{"formula": "a free-standing (001) film of 6 cation layers cut from monoclinic (P21/c) HfO2", "case": "with 1 × (O replaced by 2 Cl) on each face per 26 Å² cell", "xc": "HSE06 on r²SCAN+rVV10 geometries", "remark": "this method missed its lab check; the k-mesh can miss a band edge", "ionisation potential from the bulk valence band maximum averaged over the two faces [eV]": 9.12}